Q: What does r2SCAN give for LiNbCrB6 (P6_3/mmc) (spin polarisation off)?
A: The bulk modulus is 245 GPa.

Q: What does r2SCAN give for copper niobium sulfide (I-4)?
A: The bulk modulus is 45 GPa.

Q: What does r²SCAN+U give for titanium monoxide (Pm-3m)?
A: The bulk modulus is 194 GPa.

Task: estimate the r²SCAN+rVV10 result for Tl4SnS3 (P21/c).
Answer: bulk modulus 22 GPa

Q: What does r2SCAN give for Ga2V4S7 (R3m)?
A: The bulk modulus is 38 GPa.

Task: estimate the PBEsol result for Nb2Mn3Sn (P6_3/mmc).
Answer: bulk modulus 193 GPa

Task: estimate the r2SCAN result for InGe14As (F-43m).
Answer: bulk modulus 64 GPa

Task: estimate the r2SCAN result for ScPdB (Cmcm).
Answer: bulk modulus 155 GPa

Task: estimate the r2SCAN result for Ti2Al2C3O (P-3m1).
Answer: bulk modulus 211 GPa

Task: estimate the r2SCAN result for Sc2TcO5 (C2/c).
Answer: bulk modulus 193 GPa

Task: estimate the r²SCAN+U result for KCr3O8 (C2/m).
Answer: bulk modulus 34 GPa

Q: What does r2SCAN give for CaMoO3 (P-1)?
A: The bulk modulus is 148 GPa.

Q: What does r²SCAN+U give for MgVO3 (Cmcm)?
A: The bulk modulus is 120 GPa.

Q: What does r2SCAN give for TiNb4Te2Se6 (P63/mmc)?
A: The bulk modulus is 69 GPa.

Q: What does r²SCAN+U give for ZnFe2F8 (P-4)?
A: The bulk modulus is 35 GPa.

Q: What does r²SCAN+rVV10 give for CsCuTe4 (P2_12_12_1)?
A: The bulk modulus is 19 GPa.